First-principles data

When CuVF5 (space group #15) is calculated with DFT (r2SCAN), the formation energy per atom is -2.66 eV atom⁻¹.